Computed values

aqueous equilibrium [SiF(OH)4]⁻ ⇌ [SiO2F(OH)]²⁻ + H2O + H⁺ by PBE0-D3(BJ)/SMD//B3LYP-D4 with 12 explicit outer waters (remark: the same calculation in ωB97M-V/SMD missed its lab check; the method's mean absolute error on like measurements is 2.2 log units) => pKa at 25 °C 6.6
aqueous deprotonation reaction [Ca(OH)(H2O)6]⁺ → [Ca(OH)2(H2O)5] + H⁺ by PBE0-D3(BJ)/SMD//B3LYP-D4 with 12 explicit outer waters (remark: the same calculation in ωB97M-V/SMD missed its lab check; the method's mean absolute error on like measurements is 2.2 log units) => pKa at 25 °C 11.2
[GaCl(H2O)5]²⁺(aq) ⇌ [GaCl(OH)(H2O)4]⁺(aq) + H⁺(aq) by r²SCAN-D4/SMD//B3LYP-D4 with 12 explicit outer waters (remark: the same calculation in ωB97M-V/SMD missed its lab check; the method's mean absolute error on like measurements is 2.6 log units) => pKa at 25 °C 0.0
loss of H⁺ from [MoO2(C4H4O6)(OH)(H2O)]⁻ to give [MoO2(C4H3O6)(OH)(H2O)]²⁻ in aqueous solution, ligand, in any protonation state: L-tartrate by ωB97M-V/SMD//B3LYP-D4 with no outer waters and a literature proton hydration energy (remark: this method missed its lab check; the method's mean absolute error on like measurements is 4.1 log units) => pKa at 25 °C 1.8, standard Gibbs energy of reaction at 25 °C 10.1 kJ/mol